First-principles data

Rb2SiH6 in Fm-3m was studied in DFT (LDA), where its K_0 equals 24 GPa.
CdHg3ZnSe5 in R3m was studied in PET-OMat-S (machine-learned potential), where its K_0 equals 43 GPa.
Within DFT-PBEsol, Al4N3P in P3m1 is found to have an atomic volume of 12.5 Å3/atom.
Within DFT-r2SCAN, TiCuGe (titanium copper germanide) in P4/nmm is found to have an ab-plane electron-phonon resistivity at 300 K of 14.87 μΩ cm, a c-axis ρ_e-ph at 300 K of 14.40 μΩ cm, a total EPC strength λ of 0.229 and an electron mean free path λ (300 K) of 9.522 nm.